Simulation summary

According to r²SCAN+rVV10 and r²SCAN, AgAlGeTe4 (space group #82) has a maximum thickness-shear electromechanical coupling coefficient k² of 0.5 %, a maximum e31,f of a clamped film of 0.13 C/m² and a maximum thin-film energy harvesting figure of merit of 0.14 GPa.
According to r²SCAN, Sr4Zr4O11 (space group P1) has a maximum thickness-shear electromechanical coupling coefficient k² of 1.4 %, a maximum e31,f of a clamped film of 0.73 C/m² and a maximum thin-film energy harvesting figure of merit of 1.1 GPa.
At the r²SCAN+rVV10 and r²SCAN level, BaCaMgSbP (space group #36) shows a maximum thickness-shear electromechanical coupling coefficient k² of 11.0 %, a maximum e31,f of a clamped film of 1.07 C/m² and a maximum thin-film energy harvesting figure of merit of 7.7 GPa.
At the r²SCAN+U and HSE06 level, YMn3(BO3)4 (space group R3) shows a maximum thickness-shear electromechanical coupling coefficient k² of 4.1 %, a maximum e31,f of a clamped film of 0.85 C/m² and a maximum thin-film energy harvesting figure of merit of 7.6 GPa.
At the r²SCAN+U and HSE06 level, MgV2O2F6 (space group #1) shows a maximum thickness-shear electromechanical coupling coefficient k² of 15.2 %, a maximum e31,f of a clamped film of 0.44 C/m² and a maximum thin-film energy harvesting figure of merit of 3.6 GPa.
According to r²SCAN+rVV10 and r²SCAN, Zn2AuGaTe4 (zinc gold gallium telluride) (space group #121) has a maximum thickness-shear electromechanical coupling coefficient k² of 0.0 %, a maximum e31,f of a clamped film of 0.07 C/m² and a maximum thin-film energy harvesting figure of merit of 0.05 GPa.
At the PBEsol+U level, ordered Sr0.5Ca0.5VO3 (space group #26) shows a maximum thickness-shear electromechanical coupling coefficient k² of 0.5 %, a maximum e31,f of a clamped film of 0.98 C/m² and a maximum thin-film energy harvesting figure of merit of 1.7 GPa.
At the r²SCAN+rVV10 and r²SCAN level, SbP5 (space group Cm) shows a maximum thickness-shear electromechanical coupling coefficient k² of 4.5 %, a maximum e31,f of a clamped film of 0.36 C/m² and a maximum thin-film energy harvesting figure of merit of 1.1 GPa.
At the r²SCAN+U and HSE06 level, Mn2FeGaO6 (manganese iron gallium oxide) (space group #1) shows a maximum thickness-shear electromechanical coupling coefficient k² of 13.2 %, a maximum e31,f of a clamped film of 1.63 C/m² and a maximum thin-film energy harvesting figure of merit of 17.1 GPa.
At the r²SCAN and PBEsol+U level, Zn2Fe2OTe3 (space group P-4m2) shows a maximum thickness-shear electromechanical coupling coefficient k² of 4.3 %, a maximum e31,f of a clamped film of 0.53 C/m² and a maximum thin-film energy harvesting figure of merit of 1.9 GPa.
At the r²SCAN level, CaZn2WN4 (space group Pmn21) shows a maximum thickness-shear electromechanical coupling coefficient k² of 6.7 %, a maximum e31,f of a clamped film of 0.93 C/m² and a maximum thin-film energy harvesting figure of merit of 7.5 GPa.
At the r²SCAN level, ZnCr2O7 (zinc chromium oxide) (space group #4) shows a maximum thickness-shear electromechanical coupling coefficient k² of 8.7 %, a maximum e31,f of a clamped film of 0.32 C/m² and a maximum thin-film energy harvesting figure of merit of 2.3 GPa.
According to r²SCAN, RbHSeO4 (space group #1) has a maximum thickness-shear electromechanical coupling coefficient k² of 2.1 %, a maximum e31,f of a clamped film of 0.16 C/m² and a maximum thin-film energy harvesting figure of merit of 0.56 GPa.
According to r²SCAN+rVV10 and r²SCAN, SnS (tin sulfide) (space group #36) has a maximum thickness-shear electromechanical coupling coefficient k² of 23.2 %, a maximum e31,f of a clamped film of 2.02 C/m² and a maximum thin-film energy harvesting figure of merit of 10.4 GPa.
At the r²SCAN level, MgCdS2 (space group P3m1) shows a maximum thickness-shear electromechanical coupling coefficient k² of 6.6 %, a maximum e31,f of a clamped film of 0.47 C/m² and a maximum thin-film energy harvesting figure of merit of 3.1 GPa.
At the r²SCAN level, ordered ZnSn0.5Ge0.5N2 (space group #82) shows a maximum thickness-shear electromechanical coupling coefficient k² of 2.0 %, a maximum e31,f of a clamped film of 0.50 C/m² and a maximum thin-film energy harvesting figure of merit of 2.5 GPa.